{"formula": "Nb4NiSi", "sg": "P4/mcc", "case": "r2SCAN structure", "xc": "HSE06 + Boltzmann transport with a constant mean free path", "remark": "the same calculation in r2SCAN missed its lab check; so anisotropic that a polycrystal's value can lie far from the mean", "weak-field ordinary Hall coefficient at 295 K with the magnetic field along the a axis [×10⁻¹⁰ m³/C]": 3.89, "initial slope dρ_H/dB of the ordinary Hall resistivity at 295 K for B ∥ c (negative if electron-like) [×10⁻¹⁰ m³/C]": 4.20, "direction-averaged initial slope dρ_H/dB of the ordinary Hall resistivity at 295 K (negative if electron-like) [×10⁻¹⁰ m³/C]": 3.99}
{"formula": "ZrO2:Al (6.25 cat%) in the monoclinic P21/c phase with compensating V_O on 1.56% of sites", "case": "in-plane lattice fixed to the polar phase's (001) plane at -1% biaxial strain, most stable orientation of this phase, one Zr30Al2O63 special quasirandom structure", "xc": "DFT-PBEsol", "remark": "not checked against measurements", "film energy relative to the polar orthorhombic phase (Pca2_1) film [meV per formula unit]": -34.3}
{"formula": "CH3CH(CH3)OH(a) → CH3C(CH3)OH(a) + H(a) on the Rh(111) facet", "xc": "rev-vdW-DF2", "remark": "this method missed its lab check", "intrinsic activation energy of the surface step, from the adsorbed reactant [eV]": 0.79, "ETS relative to the gas-phase reactant [eV]": -0.04}
{"formula": "amorphous Ga2O3", "case": "O atom (bonded to 4 Ga at 1.93 to 2.10 Å), pristine, quenched model 3", "xc": "LAK on r²SCAN geometries", "remark": "such values missed their lab check; a learned potential made the glass", "NQCC C_Q for ¹⁷O [MHz]": 3.16}